When monoclinic gold germanide Au₅Ge (C2/m) is calculated with DFT-r2SCAN, the lowest ω_opt(Γ) (< 0 if imaginary) is 27.72 cm⁻¹.

When tetragonal ZrAg₅ intermetallic (P4/mmm) is calculated with DFT (LDA), the D(E) averaged from about 0.2 eV below to about 0.2 eV above E_F is 0.476 states/eV per atom.

We ran DFT-HSE06 on L12 FePd3 (Pm-3m) (at 5 GPa) and found that its theoretical VBM–CBM gap is 0.00 eV. Experiment gives FePd3 (Pm-3m) at ambient pressure a band gap of 0 eV (a metal, no gap).

When Ag2CdI4 (I-42m) (+2.4% biaxial strain in the (100) plane, other dimensions held) is calculated with vdW-DF-cx, the strain energy E_s is 5.580 meV per atom and the average in-plane stress (tensile positive) is 0.974 GPa.

We ran DFT-PBEsol on Ba2Ag5BiSe6 (C2/m) and found that its bulk modulus B_0 is 52 GPa.

We ran DFT-PBEsol on KGaSnS4 (I-4) (+1.5% biaxial strain in the (001) plane, other dimensions held) (remark: without LO-TO splitting) and found that its maximum zone-center phonon frequency (no LO-TO splitting) is 357 cm⁻¹.

We ran DFT-HSE06 on hexagonal yttrium zirconium tin carbide YZrSnC (P6̄m2) and found that its D(E) averaged from about 0.2 eV below to about 0.2 eV above E_F is 0.278 states/eV per atom.

We ran DFT-PBEsol on monoclinic strontium yttrium scandium oxide Sr₄Y₃Sc₅O₁₆ (Pm) and found that its bulk modulus B_0 is 140 GPa.